{"formula": "isolated neutral Ni–Nb diatomic system", "case": "putative electronic ground state", "xc": "scalar-relativistic r2SCAN", "E(HOMO) at a distance of 2 Å [eV]": -3.77}
{"formula": "an isolated pair of neutral Pd and Hg atoms", "case": "lowest electronic state found", "xc": "scalar-relativistic r2SCAN", "E(HOMO) at a distance of 0.4 Å [eV]": -4.31, "E(HOMO) at a distance of 0.45 Å [eV]": -4.67, "E(HOMO) at a distance of 0.5 Å [eV]": -4.50, "E(HOMO) at a distance of 0.6 Å [eV]": -5.46, "E(HOMO) at a distance of 0.7 Å [eV]": -5.79, "E(HOMO) at a distance of 0.8 Å [eV]": -6.00}
{"formula": "isolated neutral Ne–Tc diatomic system", "case": "putative electronic ground state", "xc": "scalar-relativistic r2SCAN", "E(HOMO) at a distance of 0.5 Å [eV]": -4.61, "E(HOMO) at a distance of 0.6 Å [eV]": -4.25, "E(HOMO) at a distance of 0.7 Å [eV]": -3.99, "E(HOMO) at a distance of 0.8 Å [eV]": -3.74, "E(HOMO) at a distance of 0.9 Å [eV]": -3.48, "E(HOMO) at a distance of 1 Å [eV]": -3.51}
{"formula": "isolated neutral Cu–Pt diatomic system", "case": "putative electronic ground state", "xc": "scalar-relativistic r2SCAN", "E(HOMO) at a distance of 1.4 Å [eV]": -4.59, "E(HOMO) at a distance of 1.5 Å [eV]": -4.76, "E(HOMO) at a distance of 1.6 Å [eV]": -4.86, "E(HOMO) at a distance of 1.8 Å [eV]": -5.01, "E(HOMO) at a distance of 2 Å [eV]": -4.85, "E(HOMO) at a distance of 2.2 Å [eV]": -4.75}
{"formula": "isolated neutral Ar–Te diatomic system", "case": "putative electronic ground state", "xc": "scalar-relativistic r2SCAN", "E(HOMO) at a distance of 1.2 Å [eV]": -4.36, "E(HOMO) at a distance of 1.3 Å [eV]": -4.39, "E(HOMO) at a distance of 1.4 Å [eV]": -4.47, "E(HOMO) at a distance of 1.5 Å [eV]": -4.56, "E(HOMO) at a distance of 1.6 Å [eV]": -4.67, "E(HOMO) at a distance of 1.8 Å [eV]": -4.87}
{"formula": "isolated neutral As–Hf diatomic system", "case": "putative electronic ground state", "xc": "scalar-relativistic r2SCAN", "E(HOMO) at a distance of 0.35 Å [eV]": -5.67, "E(HOMO) at a distance of 0.4 Å [eV]": -4.77, "E(HOMO) at a distance of 0.45 Å [eV]": -4.48, "E(HOMO) at a distance of 0.5 Å [eV]": -4.56, "E(HOMO) at a distance of 0.6 Å [eV]": -5.20, "E(HOMO) at a distance of 0.7 Å [eV]": -5.06}
{"formula": "isolated neutral Si–Os diatomic system", "case": "putative electronic ground state", "xc": "scalar-relativistic r2SCAN", "E(HOMO) at a distance of 2 Å [eV]": -4.74}
{"formula": "isolated neutral Al–Os diatomic system", "case": "putative electronic ground state", "xc": "scalar-relativistic r2SCAN", "E(HOMO) at a distance of 0.6 Å [eV]": -4.92, "E(HOMO) at a distance of 0.7 Å [eV]": -4.63, "E(HOMO) at a distance of 0.8 Å [eV]": -4.32, "E(HOMO) at a distance of 0.9 Å [eV]": -4.19, "E(HOMO) at a distance of 1 Å [eV]": -4.19, "E(HOMO) at a distance of 1.1 Å [eV]": -4.27}